Computed values

## a-InGaZnO4 model prepared by cooling at 3 K/ps, O atom (bonded to 4 Zn; 2.60 Å from the defect) at interstitial H (charge +1; as a hydroxyl; nearest metals Zn at 2.3 Å, Ga at 2.4 Å, Zn at 2.4 Å, In at 2.6 Å and Zn at 2.7 Å)
DFT (r2SCAN) results
remark: not checked against measurements; a learned potential made the glass; without the cell's charged background, about 0.2 eV higher per unit of positive charge; with the core hole its sign may differ
O 1s XPS binding energy shift (initial-state approximation) referenced to the mean of all O sites in the defect-free film: -0.46 eV
defect-induced initial-state shift in the O 1s binding energy of the same atom: -0.10 eV

## amorphous HfO2 on amorphous InGaZnO4, O atom (bonded to 3 Ga at 1.87 to 1.92 Å; 3.0 Å from the defect's centre; 4.6 Å into the amorphous InGaZnO4 from the interface) at an O vacancy (charge +2; 6.5 Å into the amorphous InGaZnO4 from the interface) in a stack
hybrid DFT (HSE06) results
remark: one small model of the interface
ground-state IAO charge of O: -0.78 e

## B1 MgO, germanium replacing magnesium, neutral defects at 1e20 cm⁻³
HSE06 (partly with r²SCAN force constants) + T-matrix and Boltzmann transport results
remark: the same calculation in r2SCAN missed its lab check
avg. phonon-defect relaxation rate 1/τ_def (f = 2 THz): 0.61 ns⁻¹
avg. phonon-defect relaxation rate 1/τ_def (f = 3 THz): 6.3 ns⁻¹
avg. phonon-defect relaxation rate 1/τ_def (f = 4 THz): 150 ns⁻¹
avg. phonon-defect relaxation rate 1/τ_def (f = 6 THz): 94 ns⁻¹
avg. phonon-defect relaxation rate 1/τ_def (f = 8 THz): 99 ns⁻¹
avg. phonon-defect relaxation rate 1/τ_def (f = 12 THz): 140 ns⁻¹

## amorphous indium gallium oxide with an atomic In:Ga ratio of 1:1, In atom (bonded to 6 O; 3.60 Å from the defect) at an O vacancy (charge 0; the missing O was bonded to 1 In and 2 Ga; nearest metals Ga at 1.6 Å, In at 1.6 Å, Ga at 2.7 Å, Ga at 3.0 Å and In at 3.2 Å)
HSE06 on r²SCAN geometries results
remark: such values missed their lab check, which had only other elements; a learned potential made the glass
C_Q(¹¹⁵In): -275 MHz

## non-crystalline As2Se3, reaction As-As + H2O → As-OH + H-As of one molecule with one As-As bond, at one 2.55 Å bond picked as typical, with the attacked As bonded to 2 Se and 1 As, and the leaving As to 2 Se and 1 As at angles of 101° and 103° to the bond, in the product
r²SCAN+rVV10 results
remark: a learned potential made the glass; the attacked bond doesn't fully break
d(As_attacked–As_leaving): 2.67 Å
As–O distance (attacked atom to the molecule's O): 1.82 Å
O(molecule)–H(transferred) distance: 3.18 Å
distance d(As–H) between the leaving and transferred atoms: 1.53 Å

## amorphous Si3N4 with 4.3 NH2 and 4.3 NH per nm², reaction [C5H7O2]* + HfCp2Cl2 → Cl* + [C5H7O2]Hf(C5H5)2Cl (HfCp2Cl2 = dichlorobis(cyclopentadienyl)hafnium) at a full inhibitor layer of acetylacetone (enol) (bound by Hacac + NH2* → C5H7O2* + NH3; 3.4 per nm²), less one molecule per cell,, 1.16 nm² cell
optB88-vdW//r²SCAN+rVV10 results
remark: not checked against measurements; a spectator ligand has slipped on or left its metal; its edge-sharing tetrahedra may be unusually reactive; one patch of a glass that a learned potential made; the slab has a lower form
final-state energy with products adsorbed, relative to reactants at infinite separation: -0.71 eV

## amorphous phase of In-Ga-Zn-O with 1:2:1 cation stoichiometry, Ga atom (with a share of the trapped electrons; neighbours O at 1.86, 1.87 and 1.91 Å; nearest metal Zn at 2.70 Å; 1.61 Å from the defect) at an O vacancy (charge 0; the missing O was bonded to 2 Ga and 1 Zn; nearest metals Zn at 1.6 Å, Ga at 1.6 Å, Ga at 1.6 Å, Ga at 3.1 Å and Ga at 3.3 Å)
DFT (r2SCAN) results
remark: such values missed their lab check; a learned potential made the glass
⁷¹Ga QCC (C_Q): 8.8 MHz
EFG tensor asymmetry: 0.55

## reaction Co(CO)(NO)(N2)⁺(g) → Co(CO)(N2)⁺(g) + NO(g)
ωB97M-V//ωB97X-D3(BJ) results
remark: not checked against measurements; spin-contaminated
ΔE_diss(0 K): 0.92 eV

## freestanding HfO2 membrane with (001) faces and 6 cation layers, derived from the polar oIII polymorph (Pca2_1), polar axis c, 1×2 cell, with 2 × (OH⁻ added on the positive face and H⁺ added on the negative face), doped with 1 Nb for Hf and 1 N for O per 52 Å² cell, dopants in the outermost cation layer at the polarization's positive face
r²SCAN on r²SCAN+rVV10 geometries results
remark: not checked against measurements; includes a lasting rearrangement of the host; sensitive to the arrangement of H
change in vacuum-level discontinuity on dopant incorporation (surface with positive polarization charge minus surface with negative polarization charge): -0.56 eV

## dried amorphous SiO2, with strained, exposed Si and 1.4 free OH per nm², reacted iPrOH (split into C3H7O (on Si) and H (on O)), coverage 0.69 per nm²
r²SCAN on r²SCAN+rVV10 geometries results
remark: one small patch, and a learned potential made the glass; the surface is metastable, as it has a lower form; other products may be lower
adsorbate-induced vacuum level shift relative to the adsorbate-free surface: -0.58 eV

## clean monoclinic WO3(001), ordered monolayer of the carboxylic acid C11H5F17O2 (R-COOH → RCOO* + H*, R = 1H,1H,2H,2H-perfluorodecyl, H* on a surface anion), 2-molecule cell, 3.69 molecules/nm²
rev-vdW-DF2 results
remark: this kind of calculation missed its lab check; protons moved, so the layer isn't quite the equation's product
SAM thickness (uncoated surface's top atom to molecules' top atom, H atoms excluded): 13.2 Å

## Ti(OiPr)4 adsorbed on bare rutile SnO2(110), coverage 0.58 × 10¹⁴ cm⁻², molecular state
RPBE-D3//r²SCAN+rVV10 results
remark: not checked against measurements; depends on the slab's thickness
adsorption energy (negative if bound): -2.45 eV

## ionization of the monoanion [Pt(OH)3(H2O)]⁻ to the dianion [Pt(OH)4]²⁻ and H⁺ in aqueous media
ωB97M-V/SMD//B3LYP-D4 with 12 explicit outer waters plus a DLPNO-CCSD(T) correction found without them results
remark: the same calculation in ωB97M-V/SMD missed its lab check; the method's mean absolute error on like measurements is 1.9 log units
pKa (25 °C): 10.4

## gas-phase dissociative electron attachment e⁻ + BH(NHMe)2 → B(NHMe)2 + H⁻
r²SCAN-D4//ωB97X-D3(BJ) results
remark: not checked against measurements
thermochemical reaction threshold ΔE(0 K): 3.67 eV

## diamond cubic Si, substitutional nitrogen impurity complexed with a silicon vacancy, spin magnetic moments of 1 and 0 μB in charge states 0 and -1, respectively
DD-r²SCAN results
remark: the spin is unsure; a lower electronic state was found; such barriers missed their lab check, and real ones can be far lower
classical activation energy for electron capture at charge 0, from the CC diagram: 0.25 eV
non-radiative electron-capture barrier by Marcus theory, starting from charge state 0: 0.00 eV

## *IrCl(CO)2 → *Ir(CO)2 + *Cl on the Al/Ir-terminated IrAl(110) facet
r²SCAN+rVV10//rev-vdW-DF2 results
remark: this method puts whole depositions too far uphill
reaction energy with each species adsorbed separately: -0.30 eV

## otherwise H-covered Si(001)-2×1 with rebonded SB steps, reaction SiH2Cl2(g) → SiH2Cl* + Cl* (dissociative adsorption; SiH2Cl goes to the Ge atom and Cl to the Si atom) at two neighbouring rebonded atoms at a step's foot (bare Si and bare Ge), 4.73 nm² cell
transition-state theory on RPBE//r²SCAN+rVV10 results
remark: r2SCAN+rVV10 missed its lab check on barriers; a barrierless path may exist
lg(r/s⁻¹) per free surface site, gas → TS, 1 Torr, 400 °C: -0.4
lg(r/s⁻¹) per free surface site, gas → TS, 1 Torr, 600 °C: 0.1
lg(r/s⁻¹) per free surface site, gas → TS, 1 Torr, 800 °C: 0.4
lg(r/s⁻¹) per free surface site, gas → TS, 1 Torr, 1000 °C: 0.7

## Pd (Fm-3m), N migration by the interstitial mechanism
RPBE + harmonic transition-state theory on rescaled r²SCAN geometries and vibrations results
remark: the same calculation in r2SCAN missed its lab check on diffusivities; run without spin, though r2SCAN would give the crystal moments
base-10 logarithm of the diffusivity D (m²/s) at 100 °C: -18.4
base-10 logarithm of the diffusivity D (m²/s) at 400 °C: -13.1
base-10 logarithm of the diffusivity D (m²/s) at 800 °C: -10.7
diffusion Ea (local Arrhenius slope, 400 °C): 0.87 eV
log₁₀[D₀/(m² s⁻¹)] at 400 °C: -6.6

## pristine Co(0001), reaction Mo(MeCp)(CO)2(NO) → C8H6MoNO3* + H* (by C-H scission; Mo(MeCp)(CO)2(NO) = dicarbonyl(methylcyclopentadienyl)(nitrosyl)molybdenum), 0.84 nm² surface unit cell, gas-phase pressure of 10 Pa
transition-state theory on rev-vdW-DF2//r²SCAN+rVV10 results
remark: this method missed its lab check on sticking probabilities; assumes that the H is carried off; other bonds change too; with estimated vibrations
log10 of net reaction events per site per second at 150 °C, disregarding competing reactions: 0.5
log10 of net reaction events per site per second at 250 °C, disregarding competing reactions: 2.9
log10 of net reaction events per site per second at 350 °C, disregarding competing reactions: 4.0
log10 of net reaction events per site per second at 450 °C, disregarding competing reactions: 4.1

## pristine W(110), reaction Mo(PhEt)2 → C16H19Mo* + H* (by C-H scission; Mo(PhEt)2 = bis(ethylbenzene)molybdenum) at a full inhibitor layer of butanal (bound by butanal → C4H7O* + ½ H2; 4.0 per nm²), 1.48 nm² surface unit cell, gas-phase pressure of 10 Pa
transition-state theory on rev-vdW-DF2//r²SCAN+rVV10 results
remark: not checked against measurements; with estimated vibrations
Arrhenius activation energy referenced to the adsorbed state at 250 °C: 1.84 eV
log10[k(250 °C)/s⁻¹] for the adsorbed precursor state reacting: -6.1
base-10 logarithm of the reverse rate coefficient in s⁻¹ at 250 °C: 5.0
log10 γ (γ = reaction probability per collision) at 250 °C: -19.2

## Ge(100)-2×1 saturated with one OH and one H per dimer (OH groups aligned on one side of the row), band of the antisymmetric N-C stretch of CH3 bonded to N (mixed with the skeletal bend at Hf bonded to three N and O; 3 modes per cell) at the reacting site after the step O-H* + Hf(NMe2)4 → O-Hf(NMe2)3* + HNMe2, 1.3 nm² supercell
r²SCAN+rVV10 results
remark: the product may have lower forms
intensity-weighted ⟨ν̃_harm⟩: 1174 1/cm

## reaction H2* → 2 H* on Si-terminated TiSi(210) (axes b < c < a)
harmonic transition-state theory on r²SCAN+rVV10//rev-vdW-DF2 results
remark: the same calculation in rev-vdW-DF2 missed its lab check on barriers
log₁₀ of the forward rate constant kf (s⁻¹) at 200 °C: 7.3
log₁₀ of the forward rate constant kf (s⁻¹) at 300 °C: 8.3
log₁₀ of the forward rate constant kf (s⁻¹) at 400 °C: 9.0
common logarithm of the rate constant of the back reaction in s⁻¹ per site, at 300 °C and unit coverages: 7.2
base-10 logarithm of the reactive sticking coefficient at 300 °C: -3.3

## gaseous 1,3-butadiene, C atom (bonded to 2 H and C; one of 2 alike), isolated molecule
HSE06 ΔSCF on r²SCAN+rVV10 geometries results
vacuum-referenced C 1s core-level binding energy calibrated against one experimental peak: 290.13 eV
C 1s binding energy shift relative to C bonded to 4 H in gas-phase CH4: -0.71 eV

## interstitial hydrogen in amorphous indium gallium zinc oxide (In:Ga:Zn = 1:1:2), average over sites
DD-PBE0 results
remark: a learned potential made the glass; not checked against measurements; in r2SCAN it would probably ionise first at some sites
min. hopping barrier (single hop), H moving among metals, charge state -1: 0.81 eV